Computed values

* In2AlP3 (Pm), Ge substituting for Al (site 2 of 2), 1 in 4: vdW-DF-C09 (remark: doubtful: it includes the strain energy of another functional's geometry) substitution energy E_sub 1.83 eV
* Sr2Cu6As5 (I4/mmm), neutral Sr interstitial, 26-atom cell: r2SCAN largest atomic shift in the host crystal 0.299 Å
* ordered Cd0.25Zn0.75S0.625Se0.375 (P3m1, trigonal), neutral sulfur vacancy (site 3 of 5), 48-atom supercell, elemental reference states: PET-OMat-S+D3(BJ) (machine-learned potential) defect formation energy 3.88 eV
* Rb2KTa2NbO9 (P3m1, trigonal): HSE06 volume per atom 13.2 Å3/atom
* ZrTe (P4/nmm, tetragonal), nanosheet, layer number N = 1: r2SCAN+D3(BJ) electron work function 3.64 eV
* TiBi2(100) (Fddd, orthorhombic), thickness t = 5.7 Å: r2SCAN+SOC electron work function 4.27 eV
* MnAu2Al (P63/mmc), neutral Au-on-Al antisite, 32-atom cell, from the pure elements: SOGGA (remark: doubtful: it includes the strain energy of another functional's geometry) defect formation energy 1.13 eV
* MnFe5GeGa (Amm2): HSE06 (remark: doubtful) E_form -0.09 eV per atom